Calculated properties

r2SCAN+rVV10 gives HgAsP (space group C2) a mean on site force constant (Hg) of 50 N/m, a mean on site force constant (As) of 118 N/m and a mean on site force constant (P) of 146 N/m.
r2SCAN meta-GGA gives La₂Ti₂O₅Se₂ (space group C2/m) a mean on site force constant (La) of 186 N/m, a mean on site force constant (Ti) of 317 N/m, a mean on site force constant (O) of 164 N/m and a mean on site force constant (Se) of 113 N/m.